Calculated properties

PET-OMAD-S (machine-learned potential) run on In5AlP4Sb2 (#6) (remark: without LO-TO splitting) finished: highest Γ-point phonon frequency = 407 cm-1